| Crystal | Symmetry | Case | Method | Remark | Result | lab value |
|---|---|---|---|---|---|---|
| argentic fluoride (AgF₂) | No. 71 | +4.5% biaxial strain in the (010) plane, other dimensions held | r2SCAN+D3(BJ) | - | density of states within about 0.2 eV of the Fermi level 0.461 states/eV per atom; mean Fermi velocity 2.544 10⁵ m/s; energy relative to the unstrained cell 28.87 meV/atom; mean in-plane stress, positive in tension 7.454 GPa | - |
| SrHOCl | P3m1 | - | DD-r2SCANH | - | calculated band gap 8.21 eV | - |
| HfSe₈VZr₂ | No. 10 | - | r2SCAN+rVV10 | - | magnetic moment 0.10 μB per atom | - |
| Cu₆O₈Zn | No. 225 | -1.5% uniaxial strain along [111], other dimensions held | DFT (r2SCAN) | - | mean distance to the nearest neighbour 1.891 Å; shortest distance from Cu to its first shell of neighbours 1.869 Å; longest distance from Cu to its first shell of neighbours 1.883 Å | - |
| mixed-valence perovskite AuBr₃Cs | - | -2.4% biaxial strain in the (001) plane, other dimensions held | HSE06@PBE | - | calculated band gap 0.74 eV | unstrained AuBr3Cs (I4/mmm): band gap = 1.6 eV |
| Cu2MoSe4 | I-42m | +1.2% shear strain between [100] and [001] | hybrid DFT (HSE06) | - | calculated band gap 1.55 eV | - |
| zinc orthosilicate-V | No. 74 | -1.5% biaxial strain in the (001) plane | DFT (r2SCAN) | - | energy relative to the unstrained cell 4.230 meV/atom; mean in-plane stress, positive in tension -4.633 GPa | - |
| C₅H₁₆N₂O₁₀P₂ | No. 2 | at 1 GPa | optPBE-vdW | doubtful: the cell isn't fully relaxed | calculated smallest direct gap 4.289 eV | - |
| Mg₂O₆TiZr | No. 146 | +2.4% biaxial strain in the (11-20) plane | hybrid DFT (HSE06) | - | calculated band gap 5.00 eV | - |
| AgFeI₄ | No. 5 | - | optB88-vdW | - | largest spin moment on one atom 3.555 μB | - |
| Cd₂Mg₃Se₆Zn | No. 156 | - | PET-OMat-S (machine-learned potential) | - | lowest optical phonon at the zone centre (negative if imaginary) 25.14 cm⁻¹ | - |
| hexagonal boron nitride | - | -4.5% biaxial strain in the (0001) plane | rev-vdW-DF2 | - | electron effective mass 0.52 electron masses | - |